Calculated properties

S on N's site in Si2CN4 (Aea2) (on the 8b site with 1 C neighbours at a mean 1.21 Å) was studied in G0W0@r²SCAN + r²SCAN relaxation energies (remark: the carriers may be the host's own; a charge may not be stable; the host's gap may be too narrow; not converged with the cell's size; not checked against measurements), where its trap level Et − Ev (2-/1-) equals 5.75 eV.